{"compound": "HF-induced splitting of Ge(OH)₂F-OGe(OH)₃ (GeO₂ model cluster) at its Ge–O bond with H₃O⁺ as co-reactant under aqueous conditions", "system": "3 further explicit waters, etchant at 1 mol/L, its parts already together, associative path", "method": "r²SCAN-D4/SMD//B3LYP-D4", "remark": "this method missed its lab check", "largest free energy barrier at 25 °C measured from the reactants or any preceding minimum [kJ/mol]": 29.0, "log10 of the reaction rate per bond in 1/s from the Eyring equation at 25 °C with the preassociated etchant complex at 1 M": 7.7}
{"compound": "gaseous SiF(NMe2)3", "system": "name: tris(dimethylamino)fluorosilane", "method": "ωB97X-D3(BJ)", "ZPE [eV]": 6.898}
{"compound": "gaseous Mo(NtBu)H⁻", "system": "triplet, anion of: (tert-butylimido)hydridomolybdenum", "method": "ωB97X-D3(BJ)", "remark": "a ground state's spin is unsure", "ZPE [eV]": 3.560}
{"compound": "loss of Br⁻ from TaCl₄Br on gas-phase electron attachment to leave neutral TaCl₄", "method": "ωB97M-V//ωB97X-D3(BJ)", "remark": "not checked against measurements", "0 K thermochemical limit for the reaction [eV]": -0.49}
{"compound": "neutral Cu atom interacting with a neutral Y atom in vacuum", "system": "lowest electronic state found, head-on collision, by centre-of-mass energy", "method": "scalar-relativistic MP2", "remark": "not checked against measurements; less sure, as one determinant describes the pair poorly", "apsis of the collision at 3 eV [Å]": 1.724, "apsis of the collision at 10 eV [Å]": 1.513, "apsis of the collision at 30 eV [Å]": 1.284, "apsis of the collision at 100 eV [Å]": 1.028, "apsis of the collision at 300 eV [Å]": 0.807}
{"compound": "antiferrodistortive SrTiO₃", "system": "substitutional zinc impurity at the titanium site (Zn_Ti), charge -2, atom: Ti with 6 O at 1.83 to 2.03 Å, 3.9 Å from the defect", "method": "r²SCAN ΔSCF", "remark": "such values missed their lab check, which had only other elements", "Ti 2p BE shift vs. pristine crystal [eV]": -0.22, "initial-state Ti 2p binding-energy shift with respect to the pristine crystal [eV]": -0.30, "screening contribution to the Ti 2p binding-energy shift with respect to the pristine crystal [eV]": 0.08}
{"compound": "an isolated pair of neutral Cl and Cr atoms", "system": "lowest electronic state found, relative to the separate atoms", "method": "scalar-relativistic ωB97M-V", "remark": "not checked against measurements", "pair interaction energy at an interatomic distance of 1.8 Å [eV]": -2.096, "pair interaction energy at an interatomic distance of 2 Å [eV]": -3.637}
{"compound": "*SiClI → *SiI + *Cl on the Ni/Si-terminated NiSi(111) facet", "method": "r²SCAN+rVV10//rev-vdW-DF2", "remark": "the same calculation in rev-vdW-DF2 missed its lab check; the surface itself rearranges; a bond is so stretched that an adsorbate may be little more than its pieces; no saddle, as the path falls straight to the products; further bonds break past the saddle", "forward barrier on the proposed reaction coordinate, measured from the adsorbed reactant [eV]": 0.26}
{"compound": "gaseous InH3(py)", "system": "name: trihydrido(pyridine)indium", "method": "ωB97M-V//ωB97X-D3(BJ)", "E_cation(relaxed, weakly bound fragments) − E_cation(neutral geometry) [eV]": -2.04, "energy of the relaxed anion relative to the anion at the neutral geometry [eV]": -0.30}
{"compound": "amorphous phase of In-Ga-Zn-O with 1:3:6 cation stoichiometry", "system": "Ga atom (neighbours O at 1.83, 1.85 and 1.88 Å; H at 1.66 Å; nearest metal Zn at 3.06 Å; 1.66 Å from the defect) at an O vacancy holding one H (charge +1; as H on metal; the missing O was bonded to 1 In, 2 Ga and 1 Zn; nearest metals Ga at 1.8 Å, Zn at 1.9 Å, In at 2.6 Å, Ga at 2.9 Å and Ga at 3.3 Å)", "method": "r²SCAN ΔSCF", "remark": "not checked against measurements; a learned potential made the glass; includes a lasting rearrangement of the glass; without the cell's charged background, about 0.2 eV higher per unit of positive charge", "Ga 2p core-level shift (CLS) from the mean Ga binding energy in the pristine film [eV]": 0.39}
{"compound": "gaseous SiF2Br2⁺", "system": "doublet, cation of: dibromodifluorosilane", "method": "ωB97X-D3(BJ)", "Hirshfeld partial charge on silicon [e]": 0.60, "net charge on each F atom from Hirshfeld population analysis [e]": -0.11, "net charge on each Br atom from Hirshfeld population analysis [e]": 0.31, "Hirshfeld spin density on Si": 0.01, "Hirshfeld ρs per F atom": 0.00, "Hirshfeld ρs per Br atom": 0.50}
{"compound": "perovskite-type SrHfO₃ with 2 Al on the Hf sublattice and 1 vacancy on the O sublattice per 8 formula units", "system": "lowest arrangement found, stress-free, space group Amm2, pseudocubic axes a ≤ b ≤ c", "method": "PBEsol", "remark": "not checked against measurements", "a [Å]": 3.997, "unit-cell edge length b [Å]": 3.997, "unit-cell dimension c [Å]": 4.028, "formula unit volume Vfu [Å³]": 64.36, "avg. ∠M–X–M (X = anion linking MX₆ octahedra) [°]": 159.6, "largest absolute difference between a cell angle and 90° [°]": 0.1}
{"compound": "adsorbed HfBr₄ on amorphous Al₂O₃ at an OH coverage of 7.2 groups per nm²", "system": "coverage 0.90 per nm², intact", "method": "r²SCAN+rVV10", "remark": "not checked against measurements; one small patch, and a learned potential made the glass; the surface is metastable, as it has a lower form; a bond of the surface opens", "binding energy to the surface (negative if bound) [eV]": -2.47}
{"compound": "adsorbate-free Si(001)-(2×1) with one C atom immediately below the reaction site", "system": "reaction SiH3CH3(g) → SiH2CH3* + H* (dissociative adsorption) at the two atoms of one dimer (bare Si and bare Si), 2.36 nm² cell", "method": "r²SCAN+rVV10", "zero-point correction to Ea from the adsorbed state [eV]": 0.01, "zero-point vibrational contribution to the energy of the activated complex, relative to the separated reactants [eV]": 0.01, "ZPE(adsorbed state before reaction) − ZPE(separated reactants) [eV]": 0.01, "zero-point correction to ΔE_rxn, from the separated reactants to the product [eV]": 0.06}
{"compound": "Pt_3/(2×2)-O/Ru(0001) (θ_O = 0.25 ML, O at hcp sites)", "system": "lowest form found, unreacted with the surface", "method": "r²SCAN+rVV10", "remark": "this method missed its lab check; the program warned about an electronic state; the slab's magnetism may be an artefact", "energy per atom to break the cluster up completely into isolated adatoms on the surface [eV]": 0.33, "excess energy per atom relative to the bulk metal [eV]": 0.89, "Eb = (E_slab + n E_atom − E_cluster/slab)/n [eV]": 5.22}
{"compound": "Rh-atom interstitial in amorphous SiCN:H film material with hydrogen concentration of 39 at.%", "system": "charge 0, mean over cells", "method": "r2SCAN", "remark": "the glass is a bond-switching model", "Bader charge on the rhodium (Rh) atom at the migration transition state [e]": -0.17, "M_tot (migration transition state) [Bohr magnetons]": 1, "first-neighbor distance of Rh at the saddle point for migration [Å]": 1.82, "strain energy of the glass at the transition state of migration [eV]": 1.52}
{"compound": "HfZrO₄", "space_group": "No. 7", "system": "substitutional copper impurity at the hafnium site (Cu_Hf), polar orthorhombic phase, Hf and Zr in alternate (001) planes, charge -1, spin 1, about C1 symmetry, nucleus: O with 2 Zr at 2.07 to 2.17 Å and 1 Hf at 2.15 Å, 2.44 Å from the atom with the most spin", "method": "HSE06", "¹⁷O isotropic hyperfine coupling constant [MHz]": -6.09, "anisotropic ¹⁷O hyperfine coupling constant b (A∥ = a + 2b) [MHz]": -3.72, "¹⁷O NQCC [MHz]": -1.70, "EFG asymmetry parameter η": 0.44, "∫(ρ↑ − ρ↓) dV over the atom's Voronoi cell [electrons]": 0.041, "s-orbital spin population in the atom's PAW sphere [electrons]": 0.002}
{"compound": "the aqueous cleavage of the Si-O bond of Si(CH3)3-OSi(OH)3 (a cluster model of a silylated oxide or low-k film) by HF", "system": "3 further explicit waters, etchant at 1 mol/L, associative path", "method": "LC-ωPBE-D3(BJ)/SMD//B3LYP-D4", "remark": "this method missed its lab check", "Gibbs energy change ΔG for forming the prereaction complex from the separated reactants at 25 °C [kJ/mol]": 22.8, "ΔG of the adduct intermediate with respect to the separate reactants at 25 °C [kJ/mol]": 119.9, "free energy of the product complex with respect to the isolated reactants at 25 °C [kJ/mol]": 21.2}
{"compound": "Lu/Nb co-substituted Pca2₁ Hf₀.₅Zr₀.₅O₂ (Lu on 12.5% of cation sites, Nb on 12.5% of cation sites)", "system": "stress-free, one quasi-random Hf12Zr12Lu4Nb4O64 cell", "method": "r²SCAN+rVV10", "mass per unit volume [g/cm³]": 8.241, "effective polar phonon frequency [cm-1]": 300}
{"compound": "gaseous MgCpI", "method": "PBE0-D3(BJ)", "molecular dipole moment [D]": 2.89, "HOMO level [eV]": -7.13, "computed E_gap (HOMO-LUMO) [eV]": 6.22, "zero-point vibrational energy (ZPVE) [kJ/mol]": 222.7, "standard molar entropy S°_m(298 K) [J/(mol K)]": 351, "wavenumber of the strongest IR-active mode in the harmonic approximation [cm-1]": 810}
{"compound": "single O₂ molecule in an interstitial position in low-density (5.53 g/cm³) amorphous InGaZnO₄", "system": "at a site beside a void where it rests at charge 0 as a triplet O2 molecule, with O bonded to no metal, and O bonded to Zn at 2.28 Å", "method": "HSE06 (relaxed in HSE06)", "remark": "a learned potential made the glass; not checked against measurements, and a related check on crystals missed; one site in one model", "(0/-2) transition level below the conduction band [eV]": 0.49, "(0/-1) acceptor level below the conduction band [eV]": 0.82, "(-1/-2) double acceptor level below the conduction band [eV]": 0.17}
{"compound": "MIM structure with a monoclinic HfO₂(010) dielectric and TiN(001) electrodes", "system": "N atom (bonded to 5 Ti at 2.06 to 2.15 Å and 1 Y at 2.87 Å; bonded to the added Y; in the electrode's outer plane) at Y on Hf's site (2.8 Å into the monoclinic HfO2(010) from the electrode's outer plane) in a stack", "method": "LAK ΔSCF on r²SCAN geometries", "remark": "atoms' shifts narrowly missed their lab check; one small model of the interface; the stack has a lower, rebuilt form", "binding energy of the nitrogen 1s core level from the Fermi energy, calibrated using one experimental line [eV]": 396.72, "ΔBE of N 1s (reference: mean line inside the electrode, defect absent) [eV]": -0.25}
{"compound": "gas-phase reaction Sc(acac)3 → Sc(CH3C(O)CHCO)(acac)2 + CH3", "system": "acac: acetylacetonate", "method": "a collision-limit estimate on PBE0-D3(BJ) with Lindemann falloff", "remark": "not checked against measurements", "log10 of an upper bound on the rate constant in s⁻¹ at 300 °C, in 100 Pa of N₂": -14.8}
{"compound": "amorphous In-Ga-Zn oxide (In:Ga:Zn = 1:1:4)", "system": "Ga atom (bonded to 4 O at 1.85 to 1.90 Å), defect-free, quenched sample 2", "method": "r²SCAN with semicore states", "remark": "such values missed their lab check; a learned potential made the glass", "⁷¹Ga quadrupolar coupling constant C_Q [MHz]": 23.2}